Computed values

With r2SCAN+rVV10, we obtain for the etch step (*Si)2(*SiH)SiH + H2O(g) → (*Si)2SiH(OH) + *SiH2 (H2O breaking the Si-Si dimer bond) on Si(100) 2×1 with both atoms of every dimer bearing one H (1.18 nm^2 surface supercell) a zero-point correction to the activation barrier (from the adsorbed state) of -0.01 eV, a zero-point correction to the transition-state energy (relative to the separated reactants) of 0.04 eV, a zero-point correction to the adsorption energy before reaction of 0.05 eV and a zero-point correction to the reaction energy (from the separated reactants to the product) of 0.00 eV.
Calculations on gaseous Ge(OMe)2 (name: dimethoxogermanium) with ωB97M-V//ωB97X-D3(BJ) (remark: not checked against measurements) yield a vertical ionization energy of 9.72 eV, an adiabatic ionization energy (the cation is rearranged) of 8.87 eV, an adiabatic electron affinity of 0.20 eV and an anion vertical detachment energy of 0.72 eV.
Calculations on the dissociation of gas-phase WO$_2$F⁺ into WO$_2$⁺ and F with ωB97M-V//ωB97X-D3(BJ) (remark: not checked against measurements) yield a dissociation energy at 0 K of 5.20 eV.
With r²SCAN, we obtain for the Si–H complex (Si$_{Hf}$–H$_{i}$) in ferroelectric orthorhombic HfO$_2$ (charge -1, C1 symmetry, local vibrational mode: the highest of 6, mainly a stretch of Si-H) an isotope shift of the harmonic wavenumber (D in place of the defect's H) of -770.5 cm-1, a harmonic H/D wavenumber ratio (D in place of the defect's H) of 1.391 and an isotope shift of the harmonic wavenumber (³⁰Si in place of ²⁸Si at the defect's Si) of -2.9 cm-1.
With LAK on r2SCAN geometries, we obtain for an O atom (bonded to 3 In and 1 Ga; 2.89 Å from the defect) at an O vacancy (charge 0; the missing O was bonded to 2 In, 1 Ga and 1 Zn; nearest metals In at 1.7 Å, Zn at 1.9 Å, In at 2.5 Å, Ga at 2.6 Å and Zn at 3.5 Å) in amorphous In-Ga-Zn-O (In:Ga:Zn = 4:2:3) (remark: such values missed their lab check; a learned potential made the glass; it may ionize in a larger cell; the sign means little, as η is near 1) a quadrupole coupling C_Q of ¹⁷O of 2.92 MHz.
Calculations on the gas-phase dissociation 2-C5F8⁻ → CF3CCCF2⁻ + CF3 (parent molecule: octafluoro-2-pentyne) with ωB97M-V//ωB97X-D3(BJ) (remark: not checked against measurements) yield a dissociation energy at 0 K of 2.42 eV.
Calculations on Ru substituting for Al (Ru$_{Al}$) in alpha-Al$_2$O$_3$ [R-3c, rhombohedral] (chemical potentials referenced to the elemental phases) with HSE06 (remark: an unsure finite-size correction; a hybrid suits this metal reservoir poorly; not checked against measurements) yield a formation energy with Fermi level at valence band top (charge -5) of 41.78 eV.
With r2SCAN+rVV10, we obtain for bis(ethylcyclopentadienyl)ruthenium adsorbed on Ru(0001), with a quarter layer of O in hcp hollows (2×2) (1.01 nm² cell) (remark: crowded by its periodic images) a shortest distance from the molecule's C to the surface's Ru of 2.44 Å and a net Bader charge of the adsorbed molecule of 0.11 e.
Calculations on the gas-phase dissociation InMe(NHMe)⁻ → In(NHMe) + CH3⁻ with ωB97M-V//ωB97X-D3(BJ) (remark: not checked against measurements) yield a dissociation energy at 0 K of 2.33 eV.
Calculations on the reaction (Cp)* → CHCHCHCHCH* on Al/Rh-terminated RhAl(110) with harmonic transition-state theory on rev-vdW-DF2 (remark: this method missed its lab check on barriers) yield a log10 of the forward rate constant in s⁻¹ (200 °C) of -4.2, a log10 of the forward rate constant in s⁻¹ (300 °C) of -1.2, a log10 of the forward rate constant in s⁻¹ (400 °C) of 0.8 and a log10 of the backward rate constant in s⁻¹ (300 °C) of 7.4.
With r2SCAN-D4/SMD//B3LYP-D4, we obtain for the solution-phase oxidation by HO$_2$⁻ of the Ge–Si linkage in GeH(SiH$_3$)F–SiH$_3$ (a cluster mimicking SiGe, with water as solvent) (3 additional explicit water molecules, 1 M etchant, stepwise oxidation) (remark: this method missed its lab check; the vibrations don't confirm a saddle) a Gibbs energy of the second transition state relative to the separated reactants (Si-O forms and Ge-O breaks, 25 °C) of 18.7 kJ/mol.
With HSE06, we obtain for the C–O complex (C$_{Si}$–O$_{i}$) in quartz (SiO$_2$) [P3$_2$21, trigonal] (minimum-energy configuration at every charge state) (remark: not checked against measurements) a relaxation volume (charge +1, Fermi level at the valence band top) of -9.5 Å³ and a relaxation volume (charge +1, Fermi level at the conduction band bottom) of 7.4 Å³.
Calculations on off-center N on Rh's site in Rh2Si [Pnma] (the 4c Rh site whose nearest neighbor is Si at 2.39 Å) with r²SCAN (remark: not checked against measurements) yield a formation energy relative to that of N's most stable site (extreme Rh-rich limit, where a native defect costs no energy) of 2.50 eV, a formation energy relative to that of N's most stable site (extreme Si-rich limit, where a native defect costs no energy) of 0.00 eV and a formation energy relative to that of N's most stable site (chemical potentials midway between their two extremes) of 0.50 eV.
With DD-RSH-CAM, we obtain for a P interstitial defect (P$_{i}$) in rutile GeO$_2$ (remark: a lower state may be missing; a charge may not be stable; the host's gap may be too wide; this method missed its lab check) a transition level above valence band (+1/-1) of 5.12 eV and a transition level below conduction band (+1/-1) of 0.11 eV.
With TASK on r2SCAN geometries, we obtain for Te-doped 3C-SiC (F-43m) with 3.12% of the C sites substituted (1.5×10²¹ cm⁻³) (periodically doped with neutral impurities, r2SCAN cell parameters from before doping, excluding SOC) (remark: not checked against measurements) a shift of the valence band edge on doping (aligned at the host's cores) of 0.060 eV, a spectral weight kept by the valence band edge of 88 %, a share of the valence band edge on Te of 11 %, a shift of the conduction band edge on doping (aligned at the host's cores) of -0.275 eV, a spectral weight kept by the conduction band edge of 97 % and a share of the conduction band edge on Te of 4.3 %.
Calculations on a surface N atom (bonded to H and Si, and to Hf of the adsorbate; 0.7 Å below the adsorbate-free surface's top heavy atom) beside reacted HfI4 (split into HfI3 (on N) and I (on Si)) on a-Si$_3$N$_4$ with 4.3 NH$_2$ sites and 4.3 NH sites per nm² of surface (at a coverage of 0.86/nm²) with r2SCAN on r2SCAN+rVV10 geometries (remark: one small patch, and a learned potential made the glass; the surface is metastable, as it has a lower form; other products may be lower) yield a Bader charge of N (ground state) of -1.75 e and a Bader charge of N (with the core hole, counting its charge) of -1.47 e.